Within WC, TaAgCu2 (P4/mmm) is found to have a computed electronic band gap of 0.00 eV.
Within PBEsol, LiAg3ZrSe4 (P-43m) is found to have a heat of formation of -0.67 eV atom⁻¹.
Ti2AgAl8 (P4/mmm) was studied in SevenNet-0 (machine-learned potential), where its heat of formation equals -0.33 eV atom⁻¹.
Within SCAN, Na4Br3Cl (Pm-3m) (remark: doubtful: it includes the strain energy of another functional's geometry) is found to have a heat of formation of -1.94 eV atom⁻¹.
Within r²SCAN+SOC, HfSi (Fm-3m) is found to have a density of states within about 0.2 eV of the Fermi energy of 0.204 states/eV per atom, a Fermi-surface average of v_F of 4.139 10⁵ m/s, an orientationally averaged unscreened plasma frequency of 1.976 eV and a product of resistivity and electron mean free path, averaged over directions of 56.12 10⁻¹⁶ Ω m².
Within SevenNet-0 (machine-learned potential), ordered In0.5Al0.5N (R3m) is found to have a V/N of 13.3 Å³ per atom.
Within PET-OMat-S (machine-learned potential), YPtAuAg (I-4m2) (-0.5% uniaxial strain along [001]) is found to have a V/N of 19.1 Å³ per atom.
Within rev-vdW-DF2, V5Pt (Cmmm) is found to have a density of states within about 0.2 eV of the Fermi energy of 0.878 states/eV per atom.
Within PBEsol, RuPd2NiGe2 (P-4m2) (+1% [001] uniaxial strain) is found to have a density of states within about 0.2 eV of the Fermi energy of 0.788 states/eV per atom, an elastic strain energy of 0.722 meV atom⁻¹ and a uniaxial stress (+ tensile, − compressive) of 1.606 GPa.
SrAg2Ga (R-3m) (-0.8% [1-100] uniaxial strain) was studied in r²SCAN, where its V/N equals 24.3 Å³ per atom.
CaLaPdZn (F-43m) was studied in HSE06, where its minimum optical phonon frequency ω_min at the Γ point (imaginary modes negative) equals 51.05 1/cm.
Within r²SCAN, L11 PtCu (R-3m) is found to have a V/N of 13.6 Å³ per atom.
Within GW (G0W0 from r²SCAN), SrZnAl2O5 (C2) is found to have a computed E_g (direct) of 5.303 eV.
Be2Mg2STe3 (P-4m2) was studied in vdW-DF3-opt1, where its minimum optical phonon frequency ω_min at the Γ point (imaginary modes negative) equals 32.67 1/cm.
Within vdW-DF3-opt2, ordered Sn0.3Si0.7 (I-4m2) is found to have a heat of formation of 0.13 eV atom⁻¹.
wurtzite MgSe (biaxial ε_∥ = -1%, (0001) plane) was studied in LDA, where its elastic strain energy equals 1.476 meV atom⁻¹ and its mean in-plane stress σ_∥ (positive = tensile) equals -0.938 GPa.
Within SevenNet-l3i5 (machine-learned potential), GdInAl3 (I4mm) (remark: not the ground state) is found to have a V/N of 21.6 Å³ per atom.
Within GFN1-xTB (tight binding), Sn3Ge8Pb (P3m1) (-0.75% biaxial strain in the (11-20) plane) is found to have a V/N of 27.3 Å³ per atom.
Within r²SCAN, Sr3Hf3Sb2P4 (P-1) is found to have a V/N of 25.1 Å³ per atom.
MgBeGe2As4 (I-4) was studied in PET-OMAD-S (machine-learned potential), where its C44 equals 39.86 GPa, its isotropic Poisson ratio (VRH) equals 0.286, its v_L (polycrystal) equals 4.769 km/s, its transverse wave speed c_T in a polycrystalline solid equals 2.611 km/s and its Debye temperature Θ_D from the average sound velocity equals 309.0 K.
Within LDA, KRbAg2O4 (Amm2) is found to have a shear modulus (VRH average) of 15.57 GPa, a VRH Young's modulus of 41.29 GPa, a frequency of the highest optical mode at Γ in the computed cell of 607.4 1/cm, an isotropic Poisson ratio (VRH) of 0.326, a v_L (polycrystal) of 3.624 km/s and a transverse wave speed c_T in a polycrystalline solid of 1.842 km/s.
CuSn2 (Fm-3m) (on the lattice of IrSn2) was studied in r²SCAN (remark: doubtful), where its density of states within about 0.2 eV of the Fermi energy equals 0.456 states/eV per atom and its Fermi-surface average of v_F equals 11.29 10⁵ m/s.
Within SevenNet-0 (machine-learned potential), MoN (P63/mmc) (+2.4% biaxial strain in the (11-20) plane, other dimensions held) is found to have an elastic strain energy of 29.30 meV atom⁻¹ and a mean in-plane stress σ_∥ (positive = tensile) of 18.29 GPa.
Ag2Ga2SeSTe2 (C2) (+1% biaxial strain in (001), no Poisson relaxation) was studied in MACE-MPA-0 (machine-learned potential), where its minimum optical phonon frequency ω_min at the Γ point (imaginary modes negative) equals 23.61 1/cm.